DFT results

formula, space group, system, theory, remark, result
BaCaO8Y4, F-43m, -, WC, -, Voigt–Reuss–Hill shear modulus 40.76 GPa; Young's modulus (Voigt–Reuss–Hill average) 109.4 GPa; highest Γ-point phonon frequency of the simulation cell 573.0 cm^-1; νH 0.342; longitudinal wave speed cL in a polycrystal 5.990 km s⁻¹; transverse acoustic velocity vT in polycrystalline form 2.934 km s⁻¹
CaIrP, -, "(100) film, about 8 Å thick (on the ordered crystal's own axes), with La for the outermost Ca", MS0, -, electronic density of states near the Fermi level (within about 0.2 eV) 0.512 states/eV per atom
IrPt3, Pm-3m, "Ni incorporated on the Ir sublattice, on 1 of 8 sublattice sites", DFT (r2SCAN), -, substitutional energy -0.44 eV
(11-20)-oriented HgO3Pb surface, R-3, 5.8 Å thin film, MACE-MPA-0 (machine-learned potential), -, specific surface energy 0.41 J/m^2
rhombohedral BiFeO3, R3c, "Pd substituting for Fe, 1 in 6", DFT (PBEsol), -, total spin magnetic moment of the cell 4 μB; max. atomic spin moment ms 3.528 μB
Mo5Nb, C2/m, -, DFT (r2SCAN), -, a-axis lattice constant 7.770 Å; lattice parameter b 4.489 Å; c-axis length 5.493 Å; ρ_calc 9.927 g/cc; mean NN distance 2.735 Å; mean nearest-neighbour (NN) distance of niobium for a coordination number of 8 2.752 Å
(11-20)-oriented CGaNb2 surface, R-3m, 7.8 Å thin film, DFT (r2SCAN), -, calculated band gap Eg 0.00 eV
O3S, P2_1/c, "vanadium incorporated on the S sublattice, on 1 of 8 sublattice sites", r2SCAN+rVV10, -, total spin magnetic moment of the cell 1 μB; max. atomic spin moment ms 0.703 μB
Ta9As2Te16, P1, close pair, r2SCAN+D3(BJ), -, closest separation of the As atom pair 2.653 Å
Hf2Se3, R-3, -, DFT (r2SCAN), -, a-axis lattice constant 6.476 Å; c-axis length 18.84 Å
MgB2F8, C2/m, "sheet, 1 layer", rVV10, -, electron affinity χ 2.67 eV
Ga2InTe3, Cm, -, PET-OMat-S+D3(BJ) (machine-learned potential), -, wavenumber of the lowest-lying optical phonon at the Brillouin zone centre (negative if imaginary) 31.04 cm^-1
Co2Sc3Zr2, C2/m, -, DFT (LDA), -, electronic density of states near the Fermi level (within about 0.2 eV) 1.088 states/eV per atom
Al6As3PSb2, P3m1, "neutral Al-site vacancy (site 5 of 6), periodic cell with 48 atoms", DFT (r2SCAN), -, average displacement of first-nearest-neighbor atoms away from the defect site -0.125 Å; maximum change in position of a host atom 0.391 Å
Cl7Nb3Te, -, two-dimensional crystal, DFT (LDA), doubtful, VBM depth below vacuum 5.66 eV
CoCl3, C2/m, "sheet, 2 layers", rVV10, doubtful, effective mass of electrons 4.58 m_e
IrMoV2Zr2, Cmcm, -, PET-OMAD-S (machine-learned potential), -, average volume per atom 16.4 Å^3/atom
S5Se5Sn4Ta, Cm, "two-dimensional crystal, 1 ML", SG4, doubtful: it includes the strain energy of another functional's geometry, ΔHf -0.47 eV atom⁻¹
Te8VZr3, R-3m, "As incorporated on the Te sublattice (next to 1 V and 2 Zr), on 1 of 16 sublattice sites", r2SCAN+D3(BJ), -, electronic density of states near the Fermi level (within about 0.4 eV) 0.387 states/eV per atom; spin polarisation in the vicinity of the Fermi level 35.23 %; total spin magnetic moment of the cell 2.487 μB; max. atomic spin moment ms 1.860 μB
Cs2MoF5, P4/mmm, "neutral Cs interstitial, 32-atom cell", Hartree-Fock, doubtful, total spin magnetic moment of the cell 0.000 μB; max. atomic spin moment ms 2.731 μB
(1 1 0)-oriented Al5CuMn4 surface, P4/mmm, 7.8 Å thin film, MACE-MPA-0 (machine-learned potential), -, specific surface energy 1.69 J/m^2
modified-fluorite O2Ru, -, "Sc incorporated on the Ru sublattice, on 1 of 8 sublattice sites", DFT (r2SCAN), -, electronic density of states near the Fermi level (within about 0.4 eV) 0.547 states/eV per atom
C4Zr5, R-3m, -, PET-OMAD-S (machine-learned potential), -, c44 30.26 GPa; νH 0.330
TiMn2Co6As6, R-3, -, DFT (PBEsol), -, electronic density of states near the Fermi level (within about 0.4 eV) 0.815 states/eV per atom; spin polarisation in the vicinity of the Fermi level 1.91 %; max. atomic spin moment ms 2.938 μB; ΔE_mix vs. P-3m1 TiCo2As2 and P-3m1 MnCo2As2 11.30 meV atom⁻¹
Mg4Pb4S7Se, C2/m, "neutral Mg vacancy (next to 5 S and 1 Se), 32-atom cell", hybrid DFT (HSE06), -, calculated widest DOS gap near the Fermi level EF 1.005 eV; calculated energy of the lowest unoccupied state relative to the highest occupied state 0.015 eV
(11-20)-oriented LaPRh surface, P6_3/mmc, 6.1 Å thin film, DFT (r2SCAN), -, WF 3.30 eV
(11-20)-oriented PoSc surface, P6_3/mmc, 8.0 Å thin film, sX-LDA, doubtful: the gap is so narrow that the bands may be crossed or inverted, calculated minimum direct band gap 0.258 eV
(11-20)-oriented Ag3Cu surface, R-3m, 12.7 Å thin film, r2SCAN+SOC, -, calculated band gap Eg 0.00 eV
GeSSnTe, Pm, -, rVV10, -, average volume per atom 28.1 Å^3/atom
(0 0 1)-oriented Ga2NY4 surface, I4/mmm, 14.8 Å thin film, PET-OMat-S (machine-learned potential), -, specific surface energy 0.54 J/m^2
FeGa4Al, I4/mcm, -, vdW-DF2, -, ΔHf -0.01 eV atom⁻¹
HfTi2VSe8, P2/m, -, rVV10, -, electronic density of states near the Fermi level (within about 0.4 eV) 0.447 states/eV per atom; spin polarisation in the vicinity of the Fermi level 50.44 %; Voigt–Reuss–Hill shear modulus 22.45 GPa; Young's modulus (Voigt–Reuss–Hill average) 56.59 GPa; max. atomic spin moment ms 1.279 μB; νH 0.260